vdW-DF2 gives a phosphorus substitutional on oxygen (4-fold site) in monoclinic Ba3MoO6 [C2/m, no. 12] (1 out of 18) a net spin magnetisation per cell of 1 μB and a largest single-site spin moment (m_max) of 0.321 μB.